HSE06 predicts that monoclinic (P21/c) HfO2 with Na on 6.25% of the cation sites and compensating vacancies on 4.69% of the O sites (stress-free, one quasi-random Hf30Na2O61 cell) has a mean static permittivity (at fixed strain) of 16.3, a lowest principal static permittivity (at fixed strain) of 14.4, a middle principal static permittivity (at fixed strain) of 17.0 and a highest principal static permittivity (at fixed strain) of 17.5.

PBEsol gives 12.5 cat.% La-doped monoclinic (P21/c) HfO2 with charge-compensating vacancies on 3.12% of the oxygen sites and the dopants filling consecutive cation planes perpendicular to the c axis of the polar phase (Hf28La4O62 supercell, zero stress) a mean static permittivity (at fixed strain) of 20.7, a lowest principal static permittivity (at fixed strain) of 17.8, a middle principal static permittivity (at fixed strain) of 21.4 and a highest principal static permittivity (at fixed strain) of 22.9.

PBEsol predicts that ZrO2 in the tetragonal P42/nmc structure with Ho replacing 12.5% of the cations, charge-balanced by vacancies on 3.12% of the O sites (zero pressure, one Zr28Ho4O62 SQS) (remark: the same calculation in r2SCAN+rVV10 missed its lab check) has a mean static permittivity (at fixed strain) of 38.9, a lowest principal static permittivity (at fixed strain) of 29.7, a middle principal static permittivity (at fixed strain) of 38.8 and a highest principal static permittivity (at fixed strain) of 48.1.

r2SCAN+rVV10 with PBEsol's Born charges and ε∞ predicts that rutile TiO2 with 4 Sb for Ti and 1 Ti vacancy in 12 formula units (lowest arrangement found, stress-free, space group Pmm2, the ideal rutile cell's axes a ≤ b, single domain at 0 K and fixed strain) (remark: this method missed its lab check; the rutile cell can't hold a distortion that may lower it; a very soft mode makes the permittivity uncertain along one axis; functionals disagree over twofold along one direction; the cell is polar, so this may be a frozen ferroelectric's response; undoped rutile TiO2 comes out much too soft) has a mean static permittivity of 118, a static permittivity along a of 137, a static permittivity along b of 137 and a static permittivity along c of 81.6.

r2SCAN+rVV10 predicts that tetragonal (P42/nmc) Hf0.5Zr0.5O2 with La on 6.25% of the cation sites and W on 3.12% of the cation sites (stress-free, one quasi-random Zr15Hf14La2WO64 cell) (remark: this method missed its lab check) has a mean static permittivity (at fixed strain) of 40.0, a lowest principal static permittivity (at fixed strain) of 23.4, a middle principal static permittivity (at fixed strain) of 45.4 and a highest principal static permittivity (at fixed strain) of 51.2.

LDA predicts that rutile-type TiO2 with 1 substitutional Bi on the Ti sublattice and 1 interstitial H per 16-formula-unit cell (lowest in energy of the configurations sampled, zero-stress P1 structure, undistorted rutile axes a ≤ b, monodomain at 0 K with strain held fixed) (remark: the same calculation in r2SCAN+rVV10 missed its lab check; the rutile cell can't hold a distortion that may lower it; functionals disagree on how polar it is; the cell is polar, so this may be a frozen ferroelectric's response; undoped rutile TiO2 comes out much too soft) has a mean static permittivity of 216, a static permittivity along a of 156, a static permittivity along b of 204 and a static permittivity along c of 287.

LDA predicts that perovskite-type GdScO3 ((110) thin film, 0% in-plane biaxial strain, P-1, pseudocubic setting with a ≤ b, single domain, clamped cell, 0 K) (remark: not checked against measurements) has a mean static permittivity of 24.5, a static permittivity normal to the film of 25.9, a static permittivity along a of 27.4, a static permittivity along b of 23.2 and a static permittivity along c of 23.0.

LDA predicts that Zr-substituted Ruddlesden-Popper Sr5Ti4O13 (1 Zr on Ti sites per 2 f.u.) (stress-free, space group C2, the ideal Ruddlesden-Popper cell's axes a ≤ b, single domain at 0 K and fixed strain) (remark: the same calculation in r2SCAN+rVV10 missed its lab check; a very soft mode makes the permittivity uncertain along one axis; functionals disagree on whether it's polar) has a mean static permittivity of 178, a static permittivity along a of 241, a static permittivity along b of 246 and a static permittivity along c of 48.6.

LDA gives the tetragonal (P42/nmc) phase of ZrO2 with cation-site La on 6.25% of cation sites and anion-site Cl on 3.12% of anion sites (zero pressure, one Zr30La2O62Cl2 SQS) (remark: the same calculation in r2SCAN+rVV10 missed its lab check; the tetragonal cell is distorted, and is tetragonal only on average) a mean static permittivity (at fixed strain) of 31.7, a lowest principal static permittivity (at fixed strain) of 24.6, a middle principal static permittivity (at fixed strain) of 30.4 and a highest principal static permittivity (at fixed strain) of 40.1.

HSE06 gives the polar Pca2₁ phase of HfO2 with 6.25 cat.% Sr and 6.25 cat.% Mo (zero pressure, one Hf28Sr2Mo2O64 SQS) a mean static permittivity (at fixed strain) of 26.5, a static permittivity along the long axis a (at fixed strain) of 20.3, a static permittivity along b (at fixed strain) of 28.1 and a static permittivity along the polar axis c (at fixed strain) of 31.2.

LDA gives Hf0.5Zr0.5O2 in the tetragonal P42/nmc structure with Ho replacing 18.8% of the cations, charge-balanced by vacancies on 4.69% of the O sites (zero pressure, one Hf13Zr13Ho6O61 SQS) (remark: the same calculation in r2SCAN+rVV10 missed its lab check; the tetragonal cell is distorted, and is tetragonal only on average; nearer to cubic than to tetragonal) a mean static permittivity (at fixed strain) of 27.9, a lowest principal static permittivity (at fixed strain) of 25.5, a middle principal static permittivity (at fixed strain) of 27.2 and a highest principal static permittivity (at fixed strain) of 31.0.

LDA gives a rock-salt MgO supercell with 1 of its 16 Mg atoms replaced by Zn (stress-free, space group Im-3m, pseudocubic axes a ≤ b ≤ c, single domain at 0 K and fixed strain) (remark: the same calculation in r2SCAN+rVV10 missed its lab check; r2SCAN+rVV10 misses the rise in permittivity seen in real (Be,Mg)O films) a mean static permittivity of 9.97, a static permittivity along a of 9.97, a static permittivity along b of 9.97 and a static permittivity along c of 9.97.

r2SCAN+rVV10 with PBEsol's Born charges and ε∞ predicts that perovskite BaZrO3 with 2 Zr replaced by Hf in a supercell of 8 formula units (one quasi-random cell, stress-free, space group Cmcm, pseudocubic axes a ≤ b ≤ c, single domain at 0 K and fixed strain) (remark: this method missed its lab check; its symmetry isn't settled) has a mean static permittivity of 45.5, a static permittivity along a of 45.4, a static permittivity along b of 45.4 and a static permittivity along c of 45.6.

LDA predicts that monoclinic (P21/c) Hf0.5Zr0.5O2 with Ca on 3.12% of the cation sites and W on 3.12% of the cation sites (stress-free, one quasi-random Hf15Zr15CaWO64 cell) has a mean static permittivity (at fixed strain) of 19.0, a lowest principal static permittivity (at fixed strain) of 15.4, a middle principal static permittivity (at fixed strain) of 19.8 and a highest principal static permittivity (at fixed strain) of 21.7.

LDA predicts that perovskite SrZrO3 with 2 N for O and 1 O vacancy in 8 formula units (lowest arrangement found, stress-free, space group P1, pseudocubic axes a ≤ b ≤ c, single domain at 0 K and fixed strain) (remark: the same calculation in r2SCAN+rVV10 missed its lab check; the cell is polar, so this may be a frozen ferroelectric's response) has a mean static permittivity of 34.1, a static permittivity along a of 33.5, a static permittivity along b of 34.1 and a static permittivity along c of 34.6.

HSE06 gives polar orthorhombic (Pca21) HfO2 with Y on 3.12% of the cation sites and F on 1.56% of the anion sites (zero pressure, one Hf31YO63F SQS) a mean static permittivity (at fixed strain) of 20.6, a static permittivity along the long axis a (at fixed strain) of 18.2, a static permittivity along b (at fixed strain) of 22.2 and a static permittivity along the polar axis c (at fixed strain) of 21.4.